Ag3ReBr2F6 (C2/m) by r2SCAN shifted to the HSE06 gap -> refractive index at long wavelengths 1.93, electronic permittivity 3.73, refractive index at 589 nm 2.14, birefringence at long wavelengths 0.161, birefringence at 589 nm 0.432, onset of direct absorption at 1 per μm 1.50 eV